Calculated properties

compound  space group  case  theory  remark  result
Mo4Cu3  Fmmm  -  EAM (force field)  doubtful: it relaxed to a cell whose proportions differ from the given one's by over 8%  frequency of the lowest Γ-point optical mode (negative values denote imaginary frequencies) 41.37 1/cm
In<sub>3</sub>S<sub>4</sub>  P-43m, No. 215  -  LDA  -  frequency of the lowest Γ-point optical mode (negative values denote imaginary frequencies) 60.17 1/cm
NiFe2TiO6  R3  -  r²SCAN  doubtful  frequency of the lowest Γ-point optical mode (negative values denote imaginary frequencies) 168.5 1/cm
CO<sub>2</sub>  P4<sub>2</sub>/mnm, No. 136  external pressure of 4 GPa  r2SCAN+D3(BJ)  -  frequency of the lowest Γ-point optical mode (negative values denote imaginary frequencies) 146.2 1/cm
SnIn<sub>2</sub>GeP<sub>4</sub>  Fmm2, No. 42  -  PET-OMAD-S (machine-learned potential)  -  frequency of the lowest Γ-point optical mode (negative values denote imaginary frequencies) 58.63 1/cm
Al<sub>4</sub>W<sub>5</sub>  P-3m1, No. 164  -  GGA-PBEsol  -  frequency of the lowest Γ-point optical mode (negative values denote imaginary frequencies) -57.71 1/cm
PdIr<sub>3</sub>Ge<sub>2</sub>  P-6m2, No. 187  -  PET-OMat-S (machine-learned potential)  -  frequency of the lowest Γ-point optical mode (negative values denote imaginary frequencies) -56.09 1/cm
Na<sub>5</sub>CuO<sub>2</sub>Te  P4/mmm, No. 123  -  MACE-MPA-0 (machine-learned potential)  -  frequency of the lowest Γ-point optical mode (negative values denote imaginary frequencies) 88.09 1/cm
alpha-Mg<sub>2</sub>V<sub>2</sub>O<sub>7</sub>  -  uniaxial strain ∥ [010]: -1%  GGA-PBEsol  -  frequency of the lowest Γ-point optical mode (negative values denote imaginary frequencies) 110.9 1/cm
AlTi<sub>4</sub>W<sub>5</sub>  P4/mmm, No. 123  -  SevenNet-0 (machine-learned potential)  doubtful: it relaxed to a cell whose proportions differ from the given one's by over 8%  frequency of the lowest Γ-point optical mode (negative values denote imaginary frequencies) 42.25 1/cm
PtZn2Ge  P63/mmc  -  MACE-MPA-0 (machine-learned potential)  -  frequency of the lowest Γ-point optical mode (negative values denote imaginary frequencies) 45.01 1/cm
HgZn<sub>4</sub>S<sub>2</sub>Te<sub>3</sub>  R3m, No. 160  -  PET-OMAD-S (machine-learned potential)  -  frequency of the lowest Γ-point optical mode (negative values denote imaginary frequencies) 19.59 1/cm
Cs<sub>2</sub>UO<sub>4</sub>  I4/mmm, No. 139  -  r²SCAN  -  frequency of the lowest Γ-point optical mode (negative values denote imaginary frequencies) 67.21 1/cm; one-third of the trace of the high-frequency dielectric tensor 3.803; directionally averaged long-wavelength refractive index 1.950; Δn (n<sub>e</sub> − n<sub>o</sub>) -0.205
BaTi2AlO6  Cm  -  MACE-MPA-0 (machine-learned potential)  -  frequency of the lowest Γ-point optical mode (negative values denote imaginary frequencies) -31.71 1/cm
MgAuF<sub>5</sub>  P-1, No. 2  -  r²SCAN  -  frequency of the lowest Γ-point optical mode (negative values denote imaginary frequencies) 130.8 1/cm
LaLu<sub>5</sub>IrSe<sub>2</sub>  Amm2, No. 38  -  PET-MAD-S 1.6 (machine-learned potential)  doubtful: it relaxed to a cell whose proportions differ from the given one's by over 8%  frequency of the lowest Γ-point optical mode (negative values denote imaginary frequencies) -56.37 1/cm
La2Sb2Te3  R-3m  -  rVV10  -  frequency of the lowest Γ-point optical mode (negative values denote imaginary frequencies) 20.78 1/cm
SrPt2GaAl  I-4m2  -  MACE-MPA-0 (machine-learned potential)  -  frequency of the lowest Γ-point optical mode (negative values denote imaginary frequencies) 81.42 1/cm
Nb<sub>2</sub>Ni  Fmmm, No. 69  -  GGA-PBEsol  -  frequency of the lowest Γ-point optical mode (negative values denote imaginary frequencies) 127.0 1/cm
TiAu<sub>2</sub>Al  P4/mmm, No. 123  -  SevenNet-l3i5 (machine-learned potential)  doubtful: it relaxed to a cell whose proportions differ from the given one's by over 8%  frequency of the lowest Γ-point optical mode (negative values denote imaginary frequencies) 47.71 1/cm
Ti<sub>4</sub>Al<sub>3</sub>  P6/mmm, No. 191  -  SevenNet-0 (machine-learned potential)  -  frequency of the lowest Γ-point optical mode (negative values denote imaginary frequencies) 105.1 1/cm
MgHgS<sub>2</sub>  Cm, No. 8  -  PET-OMat-S (machine-learned potential)  -  frequency of the lowest Γ-point optical mode (negative values denote imaginary frequencies) 26.13 1/cm
LaHfNO<sub>2</sub>  Pmma, No. 51  -  MACE-MPA-0 (machine-learned potential)  -  frequency of the lowest Γ-point optical mode (negative values denote imaginary frequencies) -222.1 1/cm
AlW7  P4/mmm  -  GFN1-xTB (tight binding)  -  frequency of the lowest Γ-point optical mode (negative values denote imaginary frequencies) 58.28 1/cm